First-principles data

r2SCAN+rVV10 run on CsAuUS3 [Cmcm] finished: occupation n_5p per Cs atom = 6.0, occupied Cs 5p band center relative to the valence band maximum = -8.78 eV, occupation n_5d per Au atom = 9.5, occupied Au 5d band center relative to the valence band maximum = -4.34 eV, occupation n_6d per U atom = 2.4, occupation n_5f per U atom = 2.9
r2SCAN + SOC run on TlPb2BrCl4 [C2/m] finished: spin splitting of the valence band = 0.00 meV, valence-band spin-splitting constant = 0.00 eV Å, spin-orbit-induced spin splitting in the conduction band = 0.00 meV, k-linear conduction-band spin-splitting coefficient = 0.00 eV Å
r2SCAN+rVV10 run on Rb3LaEr2Te6 [C2/m] finished: occupation n_4p per Rb atom = 6.0, occupied Rb 4p band center relative to the valence band maximum = -11.07 eV, occupation n_5d per La atom = 1.8, occupation n_4f per La atom = 0.2, occupied La 4f band center relative to the valence band maximum = -0.92 eV, occupation n_5d per Er atom = 1.8
DFT-r2SCAN run on orthorhombic Al1 Mo14 Nb1 [Cmmm, no. 65] finished: occupation n_4d per Nb atom = 4.2, normalized first moment of the occupied Nb 4d projected density of states about E_F = -2.55 eV, occupation n_4d per Mo atom = 5.2, normalized first moment of the occupied Mo 4d projected density of states about E_F = -2.75 eV, occupation n_3p per Al atom = 2.3, normalized first moment of the occupied Al 3p projected density of states about E_F = -3.13 eV